Simulation summary

r²SCAN+rVV10 run on glassy GeS2, one CO molecule, at one cell's bottleneck, centred 2.21 Å from the nearest atom of the undisturbed glass, closest contact C to S 2.79 Å, at the transition state (remark: a learned potential made the glass) finished: QTAIM charge of the molecule = -0.06 e, intramolecular bond length = 1.140 Å, maximum displacement d_max of any glass atom = 1.08 Å, deformation energy of the glass = 0.42 eV